{"compound": "O interstitial near the amorphous Al2O3/amorphous InGaZn4O7 interface", "system": "4.3 Å into the amorphous InGaZn4O7 from interface 1, bonded to 1 Ga + 1 In + 2 Zn at charge 0, bonded to 2 Al + 1 In + 1 Zn at charge -2", "method": "HISS", "remark": "one site in one model; includes a wider rearrangement of the stack; the defect moves or rebonds away from this site; not converged with the cell's size; its depth differs with its charge; the same calculation in HSE06 missed its lab check", "(0/-2) charge transition level above the VBM of amorphous InGaZn4O7 [eV]": 2.05}
{"compound": "N on O's site near the interface of amorphous HfO2 on amorphous InGaZn4O7", "system": "0.8 Å into the amorphous InGaZn4O7 from interface 2, at a site bonded to 1 Hf + 1 In + 2 Zn", "method": "TASK", "remark": "one site in one model; a metastable level in HSE06; the glass itself may hold the carrier; the same calculation in HSE06 missed its lab check", "(0/-1) charge transition level above the VBM of amorphous InGaZn4O7 [eV]": 0.83}